DFT results

[DFT (r2SCAN)] amorphous InGaZnO_x (In/Ga/Zn molar ratio 4/1/1), O vacancy holding one H (charge 0; with one electron trapped on metals) (remark: not checked against measurements; a learned potential made the glass; such forms are almost never the stable ones; most sites may ionize in a larger cell; some sites aren't minima in HSE06; some sites ionize in HSE06): standard deviation σ of the entire electron paramagnetic resonance spectrum due to indium, gallium and hydrogen hyperfine splittings, mean of 7 sites = 222.4 mT, narrowest overall EPR linewidth (standard deviation) from In, Ga and H hyperfine interactions across 7 sites = 81.3 mT, total In, Ga and H hyperfine broadening of the ESR signal (1σ), highest of 7 sites = 473.9 mT, SD (1σ) of the rms width of the whole EPR hyperfine pattern (In, Ga and H nuclei, 7 sites) = 144.4 mT
[PBEsol on r2SCAN geometries] RuAl in Pm-3m, vacancy-mediated Al self-diffusion, self-diffusion, X-rich limits taken at the pure elements or where vacancies form spontaneously, without other compounds of the system (remark: the same calculation in r2SCAN missed its lab check; a structure wasn't relaxed in its final electronic state; the vacancy wasn't relaxed in its final electronic state; diffusion in real samples may be far faster): activation energy of diffusion with equilibrium vacancies, Ru-rich = 5.72 eV, activation energy of diffusion with equilibrium vacancies, Al-rich = 6.98 eV